Task: estimate the r²SCAN+rVV10 result for YLa4Se5 (No. 87).
Answer: bare conduction-electron plasma energy Ep 4.90 eV, minimum unscreened plasma energy over polarizations 4.84 eV, lowest plasmon frequency 11.54 eV, Q_LSP (−ε′/ε″) at 633 nm 0.74, solar absorptance of an opaque sample 41 % and daylight transmittance of a 10 nm film 71 %

Task: estimate the r²SCAN+rVV10 result for CsH (No. 63).
Answer: electron effective mass along [010] 0.38 m₀, me* along a 0.42 m₀ and electron effective mass along the c axis 0.59 m₀

Q: What does r²SCAN give for VSc6O12 (No. 148)?
A: The occupation n_3d per Sc atom is 1.2, the mean energy of the filled scandium 3d states measured from the Fermi level is -2.43 eV, the occupation n_3d per V atom is 2.8, the mean energy of the filled vanadium 3d states measured from the Fermi level is -3.59 eV, the occupation n_2p per O atom is 4.9 and the mean energy of the filled oxygen 2p states measured from the Fermi level is -1.98 eV.

Task: estimate the r²SCAN result for MoPa2Si2 (No. 127).
Answer: L* value 79, a* (CIELAB colour) 1, CIELAB b* (+ yellow, − blue) 1 and chroma in the CIE L*a*b* colour space 1

Q: What does r²SCAN give for Ga6YCa5 (No. 71)?
A: The bulk modulus is 45 GPa.

Q: What does r²SCAN give for Au2AgMg (No. 225)?
A: The ΔHf is -0.3 eV per atom.

Q: What does r²SCAN give for Sc3BSb (No. 221)?
A: The ΔHf is -0.8 eV per atom.

Task: estimate the r²SCAN shifted to the HSE06 gap result for HfInAgS3 (No. 63).
Answer: n∞ 3.20, high-frequency relative permittivity 10.2, RI at 589 nm 3.56, Δn(λ → ∞) 0.533, birefringence Δn at 589 nm 0.564 and lowest photon energy with direct absorption coefficient α_dir ≥ 1 μm⁻¹ 1.37 eV